Simulation summary

AgVF6 in P42/mcm, neutral F vacancy (site 2 of 2), 32-atom cell / DFT-PBEsol (remark: doubtful) / total spin magnetic moment of the cell 0.370 μB / max. atomic spin moment m_s 0.479 μB
AgCrO3F in C2/m, sheet, 1 layer / rVV10 / calculated E_gap 1.51 eV
Y₂C electride (10-11) surface, 6.1 Å thick film / MS-B86bl (remark: doubtful: it includes the strain energy of another functional's geometry) / surface energy 1.18 J/m^2
rhombohedral YScPd₄Sn₂ in R-3m, substitutional In on the Sn site, substituted fraction x = 1/8 / SCAN+rVV10 / electronic DOS in a window of about ±0.4 eV centered on the Fermi energy 0.459 states/eV per atom
monoclinic ordered CdS₀.₅Se₀.₁₂₅Te₀.₃₇₅ in Cm / DFT-PBEsol / isotropic shear modulus μ (Hill approximation) 14.38 GPa / isotropic Young's modulus in the Voigt–Reuss–Hill (VRH) scheme 39.35 GPa / VRH Poisson's ratio 0.368
triclinic Ba₈IrO₂ in P-1, neutral O self-interstitial, supercell of 33 atoms / vdW-DF (remark: doubtful: the average over energy may be far from the value at the Fermi level itself, and can even change the other way) / electronic DOS in a window of about ±0.4 eV centered on the Fermi energy 0.561 states/eV per atom
orthorhombic Ta₃O₇F (010) surface in Cmmm, 5.3 Å thick film / DFT-r2SCAN / VBM depth below vacuum 6.15 eV
monoclinic KPO₂H₂ in C2/c, substitutional Ge on the P site, substituted fraction x = 1/4 / HISS / total spin magnetic moment of the cell 1 μB